- a-In–Ga–Zn–O with cation ratio In:Ga:Zn = 5:1:6, Zn atom (bonded to 4 O; 2.54 Å from the defect) at an O vacancy (charge +2; the missing O was bonded to 1 In and 3 Zn; nearest metals Zn at 2.0 Å, In at 2.3 Å, Zn at 2.4 Å, Zn at 2.5 Å and In at 3.6 Å): r2SCAN meta-GGA (remark: such values missed their lab check; a learned potential made the glass) ⁶⁷Zn quadrupolar coupling constant C_Q 27.6 MHz, asymmetry ηQ of the quadrupole coupling tensor 0.22
- loss of one F atom from adsorbed SiFI to the surface, forming SiI* and F*, on Si-terminated NbSi2(10-12): harmonic transition-state theory on RPBE//rev-vdW-DF2 (remark: a pose with a barely broken bond is lower; the surface itself rearranges) log10 of the reverse rate coefficient in s⁻¹ per surface site at 300 °C, for unit coverages of the reacting species 5.4
- α-aluminum(III) oxide [R-3c], interstitial H atom adjacent to a vacancy on the O sublattice, charge state 0, total spin 1/2, approximate point group C1: r2SCAN on HSE06 geometries (remark: this charge is never the stable one) total spin population on the Al atoms 0.50 electrons, total spin population on the H atoms 0.23 electrons, total spin population on the O atoms 0.27 electrons
- 2×1-reconstructed Si(100) slab with both atoms of every dimer singly H-terminated, C atom (in C4H10Al; bonded to 2 H, C and Al; one of 2 alike) of the adsorbed product of the step Si-H* + AlEt3 → Si-AlEt2* + C2H6, areal coverage of 0.85 per square nanometer: r2SCAN on r2SCAN+rVV10 geometries (remark: the product may have lower forms) Bader charge on C in the ground state -0.67 e, final-state Bader charge of C, including the core-hole charge -1.36 e, Bader electrons gained by the adsorbate upon core-hole creation (overestimates the charge transfer) 0.21
- the gas-phase ligand exchange Ir(CH2CHCH2)(CO)3 + AlCl3 → IrCl(CO)3 + Al(CH2CHCH2)Cl2: collision-limit rate theory on PW6B95-D3(BJ)//ωB97X-D3(BJ) (remark: not checked against measurements; no saddle was found, and the real rate may be far lower; one step's saddle wasn't found in DFT) log10 of an upper limit on the rate constant (cm³ molecule⁻¹ s⁻¹) at 100 °C in the high-pressure limit -17.6, log10 of an upper limit on the rate constant (cm³ molecule⁻¹ s⁻¹) at 200 °C in the high-pressure limit -15.5, log10 of an upper limit on the rate constant (cm³ molecule⁻¹ s⁻¹) at 300 °C in the high-pressure limit -14.1, log10 of an upper limit on the rate constant (cm³ molecule⁻¹ s⁻¹) at 400 °C in the high-pressure limit -13.2
- dinickel silicide [Pnma], vacancy on the Si sublattice: r2SCAN + dilute-defect thermodynamics with r2SCAN vibrations (remark: this method missed its lab check on diffusion in compounds) base-10 logarithm of the equilibrium number of defects per lattice site at 400 °C in the stoichiometric compound -8.2, lg cd at thermal equilibrium, 400 °C, +0.2 at.% Ni off stoichiometry, cd per lattice site -5.3, lg cd at thermal equilibrium, 400 °C, +0.2 at.% Si off stoichiometry, cd per lattice site -16.9
- R3m-structured InGaZnO4 with 7.7×10²⁰ Lu atoms per cubic centimeter in place of 6.25% of its Zn atoms, layered Ga/Zn ordering, periodically repeated neutral impurities, r2SCAN lattice of the pure host crystal, spin-orbit coupling not included: TASK on r2SCAN geometries (remark: not checked against measurements) change in VBM energy due to doping, with the host atom cores as reference -0.080 eV, unfolded weight at the valence band edge Ev 87 %, percentage contribution of lutetium to the valence band maximum (VBM) 0.3 %, change in CBM energy due to doping, with the host atom cores as reference -0.032 eV, unfolded spectral weight of the conduction band minimum 99 %, Lu-projected weight of the conduction-band edge 0.7 %
- a-In–Ga–Zn–O with cation ratio In:Ga:Zn = 3:1:2, O atom (neighbours Ga at 1.96 Å (which has 5 O), In at 2.04 Å (5 O), In at 2.20 Å (5 O), In at 2.24 Å (6 O)), no defects, quench no. 4, restructured to lower energy, spectral broadening 1 eV, energy calibration based on the experimental peak position of ZnO: r2SCAN with half a core hole (remark: such values missed their lab check; a learned potential made the glass) X-ray absorption onset E_onset at the O K edge (0.25 Mb criterion) 531.86 eV, centroid energy of the O K-edge absorption spectrum between 528 and 548 eV 538.72 eV, 1st peak energy in O K-XANES (of 4 peaks) 533.5 eV, energy of the 2nd of 4 peaks in the O K-edge XANES 535.5 eV, O K-edge XAS peak energy E_peak (3rd of 4) 538.1 eV, energy of the 4th of 4 peaks in the oxygen K-edge X-ray absorption spectrum 540.0 eV
- ligand substitution [Hg(NH3)(H2O)5]²⁺ + NH3 ⇄ [Hg(NH3)2(H2O)3]²⁺ + 2 H2O in aqueous medium: r2SCAN-D4/SMD//B3LYP-D4 with no outer waters (remark: the same calculation in ωB97M-V/SMD missed its lab check; the method's mean absolute error on like measurements is 8.8 log units) log10 of the stability constant at 25 °C 12.6
- gaseous MoCl3(OtBu), name: (tert-butoxo)trichloromolybdenum: B2GP-PLYP-D3(BJ)//ωB97X-D3(BJ) (remark: not checked against measurements) vertical ionization potential 7.85 eV, adiabatic ionization energy 7.50 eV, electron affinity (vertical) 1.18 eV, adiabatic electron affinity Eea 2.11 eV, anion VDE 2.92 eV
- third transition state in the aqueous cleavage of the Si-N bond of Si(OSiH3)2(NH2)-NHSiH3 (a cluster model of silicon oxynitride) by HF, 3 further explicit waters, etchant at 1 mol/L, associative path; at this point: 2 H transfers: B3LYP-D4/C-PCM length of the Si–N bond to the leaving group 1.879 Å, unsigned wavenumber of the imaginary mode 1226 cm^-1
- surface Li vacancy on L1_2-Al3Li(110) with Al/Li termination, surface reconstructed within the as-cleaved cell, lowest-energy structure found: RPBE (remark: the same calculation in r2SCAN missed its lab check on pure metals' adatoms; this form of the face wouldn't be stable in equilibrium) migration energy barrier in the [001] direction 0.38 eV, diffusion activation energy Q = E_f + Em along [001], stoichiometric crystal at 300 °C 0.84 eV